Calculated properties

DFT (PBEsol) run on BaPtNiAl5 (space group Imm2, #44) finished: electronic density of states near the Fermi level (within about 0.2 eV) = 0.325 states/eV per atom, VRH shear modulus G = 52.54 GPa, Young's modulus (Voigt–Reuss–Hill average) = 129.1 GPa, polycrystalline Poisson's ratio ν (Hill average) = 0.228, aggregate compressional wave velocity V_P = 5.062 km s⁻¹, polycrystalline transverse sound velocity = 3.004 km s⁻¹
DFT (r2SCAN) run on Ba2ZrSnO6 (space group Fm-3m, #225), Ga replacing Sn (GaSn), 1 in 4 finished: length of lattice vector a = 8.305 Å, ⟨d_NN⟩ (dopant site, 6-fold coordination) = 2.043 Å, change in cell volume per atom = -0.947 %
r²SCAN+SOC run on Au3GaSn (space group P21/m, #11), (010)-oriented surface, 4.2 Å film finished: electronic density of states near the Fermi level (within about 0.2 eV) = 0.369 states/eV per atom
DFT (PBEsol) run on MgAlInTe4 (space group Ama2, #40) finished: volume per atom = 33 Å^3/atom
AFQMC run on MgZnC2N4 (space group P2/m) finished: cohesive energy (E_coh) = 5.060 eV per atom
HSE12 run on SrCa3Pt (space group Pm-3m), neutral Sr-on-Ca antisite, 40-atom cell finished: electronic density of states near the Fermi level (within about 0.4 eV) = 0.524 states/eV per atom
v2-sregTM run on Ti3Ru2Sn3 (space group P-62m, #189), neutral antisite Ru on the Ti sublattice (RuTi), 24-atom cell finished: electronic density of states near the Fermi level (within about 0.4 eV) = 0.632 states/eV per atom
DFT (r2SCAN) run on LaNiAgSi2 (space group P4/nmm, #129), (100)-oriented surface, 6.3 Å film finished: calculated band gap E_g = 0.0 eV
DFT (r2SCAN) run on In3BiTe4 (space group I4/mmm, #139) finished: electronic density of states near the Fermi level (within about 0.4 eV) = 0.446 states/eV per atom
PBEsol+D3(BJ)-ATM run on Sb2S2Te (space group R3m) finished: heat of formation = -0.3 eV per atom
DFT (PBEsol) run on BaMgS2, (001)-oriented film, about 9 Å thick (on the ordered crystal's own axes) finished: length of lattice vector a = 4.173 Å, unit-cell edge length b = 5.016 Å, mean nearest-neighbour distance = 2.654 Å, thickness between the outermost atoms = 6.632 Å
MACE-MPA-0 (machine-learned potential) run on Ba4Mg3Ag (space group P4/mmm, #123), (110)-oriented surface, 8.9 Å film finished: surface energy = 0.3 J/m^2
hybrid DFT (HSE06) run on CuSbTe (space group Pnma, #62), Zn replacing Cu (ZnCu), 1 in 8 finished: substitution energy = 0.2 eV
hybrid DFT (HSE06) run on SrPtO3 (space group Cmcm, #63), (110)-oriented surface, 12.2 Å film finished: calculated band gap E_g = 1.7 eV
r²SCAN+D3(BJ)-ATM+SOC run on TaMoS3Se (space group P3m1, #156), neutral antisite Se on the S sublattice (SeS) (site 4 of 6), 36-atom cell, from the pure elements (remark: doubtful: it includes the strain energy of another functional's geometry) finished: formation energy E_f = 0.4 eV
DFT (r2SCAN) run on Pb5SSe3Te (space group I4mm), (100) surface, 6.5 Å film finished: E_vac − E_VBM = 4.6 eV
hybrid DFT (HSE06) run on LaHI2, neutral vacant La site (VLa) in a sheet, 64-atom cell (remark: doubtful) finished: maximum local spin moment = 0.639 μB
DFT (r2SCAN) run on CaPtIn5 (space group P4/mmm, #123), Co replacing Pt (CoPt), 1 in 4 finished: electronic density of states near the Fermi level (within about 0.4 eV) = 0.336 states/eV per atom
DFT (r2SCAN) run on NbIrCo (space group P63/mmc, #194) finished: heat of formation = -0.4 eV per atom
DFT (r2SCAN) run on EuAu2Ge2 (space group I4/mmm, #139), neutral vacant Eu site (VEu), 25-atom cell finished: electronic density of states near the Fermi level (within about 0.4 eV) = 1.155 states/eV per atom, electron spin polarization in an energy window around E_F = 69.15 %, total spin moment per cell = 27.39 μB, maximum local spin moment = 6.453 μB
DFT (r2SCAN) run on La6GeTe5 (space group C2/m) finished: length of lattice vector a = 7.925 Å, unit-cell edge length b = 13.72 Å, c lattice constant = 7.926 Å, density = 6.311 g/cc, mean nearest-neighbour distance = 3.133 Å, lattice parameter β (conventional cell) = 109.4 degrees
DFT (PBEsol) run on AcHgO6I (space group P312, #149), neutral F interstitial defect (F_i), 27-atom cell finished: total spin moment per cell = 1 μB, maximum local spin moment = 0.145 μB
DFT (PBEsol) run on KTaN2 (space group I-42d, #122) finished: elastic Debye temperature θ_D = 283.9 K
N12 run on Sn2SSe2Te (space group Imm2, #44), (110)-oriented surface, 16.3 Å film finished: vacuum work function = 4.6 eV
DFT (PBEsol) run on V2MoSi2 (space group P4/mbm) finished: volume per atom = 13 Å^3/atom
DFT (PBEsol) run on tetragonal triuranium silicide, (101)-oriented surface, 4.8 Å film finished: surface energy = 1.9 J/m^2
hybrid DFT (HSE06) run on Cd3Zn4Se7 (space group R3, #146), neutral vacant Zn site (VZn) (site 2 of 2), 42-atom cell finished: calculated widest DOS gap near the Fermi level E_F = 1.895 eV, calculated energy gap between occupied and unoccupied states = 0.000 eV
PBEsol+DMFT run on Ti5In4Al (space group P4/mmm), (101) surface, 5.8 Å film finished: largest lasting magnetic moment of any d shell in the paramagnetic regime = 1.038 μB, largest instantaneous d-electron local moment = 1.890 μB, mass enhancement factor = 1.743
DFT (r2SCAN) run on Mo3VS5Se3 (space group P3m1, #156), neutral vacant S site (Va_S) (site 2 of 5), 36-atom cell, from the pure elements (remark: doubtful: it includes the strain energy of another functional's geometry) finished: formation energy E_f = 3.2 eV
SOGGA run on Y6AuAg5 (space group P2/m), Zn substituting for Au, 1 in 4 (remark: doubtful: it includes the strain energy of another functional's geometry) finished: substitution energy = 1.0 eV
DFT (LDA) run on Sc3CoAl5 (space group Amm2, #38), neutral vacant Al site (VAl) (6-fold site), 36-atom cell, from the pure elements (remark: doubtful: it includes the strain energy of another functional's geometry) finished: formation energy E_f = 2.5 eV
DD-RSH-CAM run on BeAg2SnS4 (space group I-4, #82), vanadium replacing Sn, 1 in 4 finished: calculated energy gap between occupied and unoccupied states = 1.873 eV, total spin moment per cell = 1 μB, maximum local spin moment = 1.162 μB